Computed values

When the reaction COOH* → CO2* + H* on Co/Si-terminated CoSi2(110) is calculated with RPBE//rev-vdW-DF2 (remark: not checked against measurements), the reaction energy E_rxn, non-interacting separate adsorbates is 0.17 eV.